First-principles data

According to r2SCAN+rVV10, RuCd8Sn7Sb8As8 [P1] has a cell volume per atom of 30 Å³ per atom. At the DFT-r2SCAN level, In9Ni4Tb11 [No. 65] shows a cell volume per atom of 24 Å³ per atom.